DFT results

Compound	Symmetry	Method	Remark	Alloy formation enthalpy from the P4̄m2 parent compounds Ba₂Pt₄GeSb₃ and Sr₂Pt₄GeSb₃ [meV per atom]
BaSrPt₄GeSb₃	I2₁2₁2₁	SevenNet-l3i5 (machine-learned potential)	doubtful: the cell and its end members may not have kept one structure	-1.827